[r²SCAN] MgNi3Si6 [R-3m, rhombohedral]: absorption of a small sphere in water (400 to 700 nm) = 11 μm²/μm³, absorption of a small sphere in water (700 to 1350 nm) = 8.7 μm²/μm³